Compound & System & Functional & CBM depth below vacuum [eV] \\
\hline
Ge2Bi2Se5 & sheet, +0.5% biaxial strain in its plane & HSE & 4.88 \\